1. Zr8C4O3 in C2/m, #12, neutral O monovacancy (site 1 of 2), 30-atom simulation cell: r²SCAN mean outward shift of the defect site's first shell of neighbours 0.009 Å, largest shift of a host atom 0.038 Å
2. Hf2Ni9Al in P4/mmm, #123, neutral Al monovacancy, 48-atom simulation cell: r²SCAN mean outward shift of the defect site's first shell of neighbours -0.051 Å, largest shift of a host atom 0.074 Å
3. Mg2Ni3As in R-3m, #166, neutral As-on-Ni antisite, 24-atom simulation cell: r²SCAN mean outward shift of the defect site's first shell of neighbours 0.046 Å, largest shift of a host atom 0.184 Å
4. Sr2Ir2GaSi in P4mm, #99, neutral Ir-on-Ga antisite, 24-atom simulation cell: r²SCAN mean outward shift of the defect site's first shell of neighbours -0.049 Å, largest shift of a host atom 0.114 Å